Calculated properties

[LDA] hafnium diselenide (HfSe2), 2D form, lattice parameters set to NbSe2 values: mean density of states in a window of roughly ±0.2 eV centred on E_F = 0.277 states/eV per atom
[PBEsol] rock-salt lanthanum antimonide in Fm-3m, cubic: mean density of states in a window of roughly ±0.2 eV centred on E_F = 0.151 states/eV per atom, mean magnitude of the group velocity on the Fermi surface = 5.108 10⁵ m/s
[PBE] Ti3Ir3GeSi2 in P-6, +1% biaxial strain in the (0001) plane: mean density of states in a window of roughly ±0.2 eV centred on E_F = 0.789 states/eV per atom
[LAK] IrPtGeSi in Pm, monoclinic, +3% biaxial (001) strain at constant perpendicular cell length: mean density of states in a window of roughly ±0.2 eV centred on E_F = 0.157 states/eV per atom
[LDA] NiZnO2 in R-3m, rhombohedral: mean density of states in a window of roughly ±0.2 eV centred on E_F = 0.530 states/eV per atom, spin polarization P close to the Fermi level = -64.58 %, largest atomic spin magnetic moment = 1.366 μB
[LDA] NiFe in R-3m, rhombohedral: mean density of states in a window of roughly ±0.2 eV centred on E_F = 1.078 states/eV per atom, mean magnitude of the group velocity on the Fermi surface = 3.270 10⁵ m/s, spin polarization P close to the Fermi level = -23.29 %, largest atomic spin magnetic moment = 2.197 μB, total energy with respect to the P4mm structure = 37.78 meV atom⁻¹; vs expt.: Fe0.5Ni0.5 (alloy, Fm-3m): ordered moment = 2.6 μB (for Fe, neutron diffraction and magnetometry)
[BLYP] BaLaSn2O6 in R32, rhombohedral, under an applied pressure of 12 GPa: mean density of states in a window of roughly ±0.2 eV centred on E_F = 0.105 states/eV per atom
[revPBE] NiRh2Sn in Fm-3m: mean density of states in a window of roughly ±0.2 eV centred on E_F = 1.269 states/eV per atom, mean magnitude of the group velocity on the Fermi surface = 1.758 10⁵ m/s, spin polarization P close to the Fermi level = -76.71 %, largest atomic spin magnetic moment = 0.693 μB
[r2SCAN] Li2InPb in Fm-3m (remark: doubtful): mean density of states in a window of roughly ±0.2 eV centred on E_F = 0.295 states/eV per atom, mean magnitude of the group velocity on the Fermi surface = 12.40 10⁵ m/s
[LDA] TiHfCN in P4/mmm, tetragonal, -0.8% [001] uniaxial strain: mean density of states in a window of roughly ±0.2 eV centred on E_F = 0.300 states/eV per atom, mean magnitude of the group velocity on the Fermi surface = 6.499 10⁵ m/s
[r2SCAN] MnFeNi in P3m1, trigonal, strained +5.4% in shear between [0001] and [1-100]: mean density of states in a window of roughly ±0.2 eV centred on E_F = 1.179 states/eV per atom, mean magnitude of the group velocity on the Fermi surface = 2.959 10⁵ m/s, total energy per atom referenced to zero strain = 11.27 meV atom⁻¹, shearing stress = 6.611 GPa
[r2SCAN] HfNbC2 in P4/mmm, tetragonal: mean density of states in a window of roughly ±0.2 eV centred on E_F = 0.284 states/eV per atom, mean magnitude of the group velocity on the Fermi surface = 7.458 10⁵ m/s, Hill-averaged shear modulus G_H = 203.9 GPa, E_Hill = 493.0 GPa, C11 = 543.9 GPa, C12 = 170.4 GPa
[r2SCAN] antifluorite Be2Si, -1% equibiaxial strain in (001): mean density of states in a window of roughly ±0.2 eV centred on E_F = 0.119 states/eV per atom, total energy per atom referenced to zero strain = 1.107 meV atom⁻¹, direction-averaged in-plane stress σ_ip (positive for tension) = -1.553 GPa
[LDA] Pt2Ga in P-62m, hexagonal: mean density of states in a window of roughly ±0.2 eV centred on E_F = 0.479 states/eV per atom
[PBE] Ni3Sb in Pm-3m: mean density of states in a window of roughly ±0.2 eV centred on E_F = 0.926 states/eV per atom, mean magnitude of the group velocity on the Fermi surface = 2.537 10⁵ m/s, Hill-averaged shear modulus G_H = 59.35 GPa, E_Hill = 158.6 GPa, C11 = 233.7 GPa, C12 = 125.6 GPa
[PBE] RuCoSi4 in P4/mmm, at 4 GPa: mean density of states in a window of roughly ±0.2 eV centred on E_F = 0.412 states/eV per atom